DFT results

## rubidium strontium indium antimonide Rb2SrInSb2 [Ibam]
r²SCAN+rVV10 results
magnitude of e²qQ/h at the Sr site: 19.8 MHz
highest Sr NQR frequency: 3.30 MHz
zz component of the In electric-field-gradient tensor in its principal axis system: -3.14 ×10²¹ V/m²
electric field gradient asymmetry η at the indium nucleus: 0.02
magnitude of e²qQ/h at the In site: 58.6 MHz
highest In NQR frequency: 9.77 MHz

## Cd(H2PO3)2·H2O [P-1]
r²SCAN with spin–orbit coupling results
valence-band spin splitting Δv: 0.00 meV
k-linear spin-splitting coefficient of the valence band: 0.00 eV Å
conduction band spin-splitting energy: 0.00 meV
spin-splitting coefficient α for conduction electrons: 0.00 eV Å

## LiSr2(CN2)Br3 [Fd-3m]
HSE06 results
calculated VBM–CBM gap: 5.23 eV

## intermetallic Sc3Fe8Zn [R3m]
r2SCAN results
C11: 217 GPa
C12: 79.1 GPa
C13: 66.5 GPa
C33: 224 GPa
C44: 59.7 GPa
C14: -13.5 GPa

## platinum gold fluoride PtAuF6 [C2/c]
r2SCAN results
conduction-band density-of-states effective mass: 13 m₀
effective density of states in the conduction band at 300 K: 1.2e+21 per cm³
energy of the next same-spin conduction band above the lowest conduction band: 0.00 eV
spin splitting between the conduction band edges: 1.78 eV
hole effective mass mh*: 3.6 m₀
density of states effective mass of holes: 4.2 m₀

## Nb5Ge3 [I4/mcm]
r2SCAN results
average net Bader charge per Nb atom: 0.71 e
average net Bader charge per Ge atom: -1.19 e

## In3SnTe4 [I4/mmm]
r²SCAN+rVV10 results
L*: 79
CIELAB a*: -8
yellowness (b*): -4
colour coordinate C* (CIELAB): 9

## intermetallic Ti3PdZn2 [P4mm]
r2SCAN results
remark: metallic, and in good metals electrons carry most of the heat
B/G: 2.24
longitudinal acoustic velocity: 5.66 km/s
transverse sound velocity: 2.99 km/s
average speed of sound: 3.35 km/s
θ_Debye: 400 K
κph,min: 1.0 W/m·K

## CsCl-type RuSi [Pm-3m]
r2SCAN results
σ_abs/V for a small spherical nanoparticle in water at λ = 400–700 nm: 10 μm²/μm³
σ_abs/V for a small spherical nanoparticle in water at λ = 700–1350 nm: 10 μm²/μm³

## ZnMn2S4 [Fd-3m]
r2SCAN results
ħω_p: 2.35 eV
Fermi velocity vF (rms): 2.96 ×10⁵ m/s
ρ·λ: 28.0 ×10⁻¹⁶ Ω m²
charge-current spin polarization Pj: 100 %

## intermetallic TiNb3Mn8 [Cm]
r2SCAN results
d ln μ/d ln V of the magnetic moment μ: 1.89
bulk modulus −V(∂P/∂V): 94.2 GPa

## C6H8Cl4N4Pd [P21/c]
r²SCAN+rVV10 shifted to the HSE06 gap results
589 nm refractive index for polarization 31° off the c-axis: 1.64
refractive index along the b axis at 589 nm: 1.96
real part of the refractive index at 589 nm with the electric field 52° off the a axis: 2.07

## Ta4BS5 [C2/m]
r2SCAN results
C11: 175 GPa
C12: 30.6 GPa
C13: 26.6 GPa
C22: 263 GPa
C23: 65.2 GPa
C33: 182 GPa

## intermetallic Y3CoZn2 [Pnma]
r2SCAN results
average net Bader charge per Y atom: 1.42 e
average net Bader charge per Co atom: -1.57 e
average net Bader charge per Zn atom: -1.35 e

## AuY6Te3Se2 [C2/m]
r²SCAN+rVV10 results
mean atoms-in-molecules (AIM) basin volume for Y: 16.5 Å3
mean atoms-in-molecules (AIM) basin volume for Au: 38.8 Å3
mean atoms-in-molecules (AIM) basin volume for Te: 40.0 Å3
mean atoms-in-molecules (AIM) basin volume for Se: 32.7 Å3

## RbClF4 [I4/mcm]
r2SCAN results
CBM effective mass: 2.00 m₀

## scandium titanium phosphide Sc5TiP6 [C2/m]
r2SCAN results
unscreened free-electron (Drude) plasma energy: 3.44 eV
minimum unscreened plasma energy over polarizations: 3.30 eV
lowest plasmon frequency: 18.03 eV
opaque-surface solar absorptance α_sol: 57 %
visible light transmittance of a 10 nm film: 30 %
energy width ΔE of the hyperbolic window: 0.00 eV

## Zr2NbIn [P4/mmm]
r2SCAN results
energy width ΔE of the hyperbolic window: 0.00 eV
average imaginary part of the interband relative permittivity (800–2500 nm): 42

## intermetallic MgAg3Ga [P21/c]
r2SCAN results
worst-axis resistivity scaling figure of merit ρ0 × λ: 16.8 ×10⁻¹⁶ Ω m²

## barium yttrium boride Ba3YB24 [P4/mmm]
r2SCAN results
interband ε2 at 3 eV: 5.8
interband ε2 at 5 eV: 8.6

## intermetallic Zr8Rh3Ag [P4/mmm]
r2SCAN results
ħω_p: 3.41 eV
Fermi velocity vF (rms): 3.77 ×10⁵ m/s
ρ·λ: 17.1 ×10⁻¹⁶ Ω m²
lowest Drude plasma frequency: 2.13 eV
plasma frequency along the direction where it is highest: 3.90 eV
resistivity scaling figure of merit ρλ for the best axis: 13.1 ×10⁻¹⁶ Ω m²

## barium gold tin germanide Ba2Au4Sn3Ge [P-4m2]
r2SCAN results
average net Bader charge per Ba atom: 1.32 e
average net Bader charge per Au atom: -0.93 e
average net Bader charge per Sn atom: 0.34 e
average net Bader charge per Ge atom: 0.05 e

## lanthanum cerium phosphide La2CeP3 [P-3m1]
r²SCAN+rVV10 results
E_f: -1.79 eV atom⁻¹

## rubidium gold gallium chloride Rb2AuGaCl6 [P1]
r²SCAN+rVV10 results
atomic volume: 30.0 Å3/atom

## intermetallic Ni2RuPd [P4/mmm]
r2SCAN results
Fermi-level density of states: 0.83 per eV per atom

## yttrium scandium selenide Y5ScSe6 [C2/m]
r2SCAN results
worst-axis resistivity scaling figure of merit ρ0 × λ: 12.7 ×10⁻¹⁶ Ω m²

## Ti2RhCu [P4/mmm]
r2SCAN results
interband ε2 at 3 eV: 16
interband ε2 at 5 eV: 14

## Ca3Ba3As4P2 [P-62m]
r²SCAN+rVV10 results
shear modulus μ: 20.9 GPa
Young's modulus (Y): 54.3 GPa
Poisson ratio: 0.30
theoretical density: 4.09 g/cc
bulk modulus −V(∂P/∂V): 44.6 GPa
universal anisotropy: 0.01

## ZnCa2SbAs [P21/m]
r²SCAN+rVV10 results
C46: 0.5 GPa

## intermetallic Rh5IrPd2 [I4/mmm]
r2SCAN results
C11: 404 GPa
C12: 193 GPa
C13: 193 GPa
C33: 368 GPa
C44: 147 GPa
C66: 163 GPa

## low-temperature 4H-MnSrO3
r²SCAN+U shifted to the HSE06 gap results
refractive index along the a axis at 589 nm: 2.35
refractive index along the b axis at 589 nm: 2.35
refractive index at 589 nm for light polarized along c: 2.51

## Mg2NiO4 [Imma]
r²SCAN+U results
atomic volume: 10.0 Å3/atom